Calculated properties

We ran r2SCAN+rVV10 on atomic O adsorbed on α-quartz SiO2(10-10) with 7.6 vicinal silanols per nm² (coverage of 0.76 nm⁻²) (remark: at best metastable, as a reacted form is lower in r2SCAN+rVV10; a bond of the surface opens) and found that its E$_{def}$,surf is 3.79 eV, its adsorbate-surface interaction energy relative to the deformed fragments is -4.99 eV, its adsorption energy contribution from nonlocal vdW correlation is -0.11 eV, its adsorption ΔZPE is 0.10 eV and its ω$_{max}$ of the adsorbate (harmonic) is 966 cm-1.
When SiMe3Cl adsorbed on bare monoclinic HfO2(-111) (adsorbed without dissociation, 0.76/nm²) is calculated with r2SCAN+rVV10 (remark: at best metastable, as a reacted form is lower in r2SCAN+rVV10), the E$_{def}$,surf is 0.15 eV, the distortion energy of the adsorbate, E$_{dist}$,ads is 0.06 eV, the adsorbate-surface interaction energy relative to the deformed fragments is -1.08 eV and the adsorption energy contribution from nonlocal vdW correlation is -0.42 eV.
We ran r2SCAN+rVV10 on CF2 adsorbed on Si(100)-(2×1), with one Cl on each dimer atom (coverage 0.85 per nm², intact) (remark: at best metastable, as a reacted form is lower in r2SCAN+rVV10) and found that its E$_{def}$,surf is 0.00 eV, its distortion energy of the adsorbate, E$_{dist}$,ads is 0.00 eV, its adsorbate-surface interaction energy relative to the deformed fragments is -0.14 eV, its adsorption energy contribution from nonlocal vdW correlation is -0.09 eV, its adsorption ΔZPE is 0.02 eV and its ω$_{max}$ of the adsorbate (harmonic) is 1209 cm-1.
We ran r2SCAN+rVV10 on (bis(trimethylsilyl)amido)diethylindium adsorbed on hydroxylated α-Al2O3(0001), with 15.3 bridging OH per nm² (adsorbed without dissociation, 0.73/nm²) and found that its E$_{def}$,surf is 0.32 eV, its distortion energy of the adsorbate, E$_{dist}$,ads is 0.86 eV, its adsorbate-surface interaction energy relative to the deformed fragments is -2.72 eV and its adsorption energy contribution from nonlocal vdW correlation is -0.94 eV.